DFT results

F_O defect in amorphous InGaZnO4 with a low mass density of 5.24 g cm⁻³, O site, original bond lengths 1.82 Å (Ga), 1.90 Å (Zn), 2.11 Å (In) / DFT-r2SCAN (remark: a learned potential made the glass; not checked against measurements; one site in one model; in a larger cell the conduction band may take its electrons) / (+/−) level's depth below the conduction band minimum: -0.40 eV